Simulation summary

crystal; symmetry; theory; lowest optical phonon at the zone centre (negative if imaginary) [cm⁻¹]
cubic LiAlGe; F4̄3m, #216; r2SCAN meta-GGA; 297.8